First-principles data

Cl at the (21-31) twin boundary in hcp Ru, substituting for Ru, 3.21 solute atoms per nm² by DFT-r2SCAN => shortest chlorine-ruthenium distance 2.33 Å, net atomic charge of the Cl solute from Bader analysis -0.49 e, expansion normal to the boundary relative to the clean boundary 0.16 Å